PdPtHfS6 (space group P3m1, No. 156), temperature: 300
functional: Boltzmann equation in r2SCAN+rVV10
Tr(κL)/3 at 300 K from DFT (r2SCAN) and the Boltzmann transport equation: 43.15 W m⁻¹ K⁻¹
lowest principal lattice thermal conductivity at 300 K from the phonon Boltzmann equation with r2SCAN force constants: 0.61 W m⁻¹ K⁻¹
maximum-to-minimum directional phonon thermal conductivity ratio at 300 K from vdW-corrected r²SCAN: 105.2
mean relative phonon linewidth at 300 K (dispersion-corrected r2SCAN): 1.1 %
fractional contribution of intermode tunnelling to κph at T = 300 K from the phonon Boltzmann equation in r2SCAN: 0.0 %

Ge2(SH)2S3 (space group Fdd2, No. 43)
functional: r2SCAN+rVV10
magnetization M: 0.00 μ_B/atom

Na5Bi4 (space group Immm, No. 71)
functional: r2SCAN+rVV10
lowest of the three principal plasma energies: 2.48 eV
fraction of incident solar radiation absorbed by a flat surface: 35 %
plasmonic figure of merit −ε′/ε″ at 555 nm: 0.72
power reflection coefficient at 555 nm: 63 %
light transmittance τv of a layer of thickness 10 nm under daylight illumination: 46 %
polarization contrast in reflectance at 555 nm: 73 points

SrTl2 (space group P63/mmc, No. 194)
functional: isotropic Eliashberg theory in r2SCAN
isotropic Eliashberg Tc: 0.0 K

BiAlTe3 (space group P63mc, No. 186)
functional: hybrid DFT (HSE06)
theoretical minimum direct energy gap: 1.77 eV

ZrI2 (space group Pmn21)
functional: hybrid DFT (HSE06)
theoretical minimum direct energy gap: 0.73 eV
observed: band gap = 0.1 eV (β (WTe2 type), approximate, electrical)

CsCu3S2 (space group P-3m1, No. 164)
functional: r2SCAN+rVV10
electron DOS mass: 1.24 m0
smallest principal value of the conduction-band effective mass tensor: 0.39 m0
heaviest principal electron mass: 0.67 m0
energy separation to the next conduction band at the CBM: 1.86 eV
valence-band DOS effective mass: 1.54 m0
minimum eigenvalue of the hole effective-mass tensor: 0.71 m0

Li10Hf2MoN8 (space group P21/m, No. 11)
functional: DFT (r2SCAN)
electron DOS mass: 6.17 m0
smallest principal value of the conduction-band effective mass tensor: 2.72 m0
heaviest principal electron mass: 19.7 m0
energy separation to the next conduction band at the CBM: 0.36 eV
valence-band DOS effective mass: 1.66 m0
minimum eigenvalue of the hole effective-mass tensor: 0.37 m0

LiHF2 (space group I-4m2)
functional: DFT (r2SCAN)
magnetization M: 0.00 μ_B/atom

layered lithium iron dioxide (space group R-3m, No. 166)
functional: DFT (r2SCAN)
highest magnetic moment on any atom: 3.88 Bohr magnetons
saturation magnetization: 0.00 T
ferromagnetic stabilization energy relative to the lowest competing magnetic order: -14 meV per magnetic atom
observed: LiFeO2 (tetragonal, I41/amd): ordered moment = 4.5 μB (for Fe, 77 K)

zinc polonide (space group P63mc, No. 186)
functional: DFT (r2SCAN)
r2SCAN high-frequency relative permittivity: 11.65

BaMg4B5 (space group P4/mmm, No. 123)
functional: DFT (r2SCAN)
fraction of incident solar radiation absorbed by a flat surface: 24 %
plasmonic figure of merit −ε′/ε″ at 800 nm: 0.60
power reflection coefficient at 800 nm: 79 %
light transmittance τv of a layer of thickness 10 nm under daylight illumination: 51 %
polarization contrast in reflectance at 800 nm: 21 points
median-to-maximum ratio of the plasma frequencies along the three principal axes: 1